HSE06 ΔSCF on r²SCAN+rVV10 geometries run on bare GaN(10-10), surface Ga atom (bonded to 3 N, and to O of the adsorbate; level with the adsorbate-free surface's top heavy atom) beside intact adsorbed iPrOH, coverage 1.01 per nm² (remark: its lab check passed, but had no case like this; its calibration, in a metal, may not carry over; at best metastable, as a reacted form is lower) finished: core-level Ga 2p3/2 binding energy (from the vacuum level of the adsorbate-free surface, calibrated to one measured line) = 1121.88 eV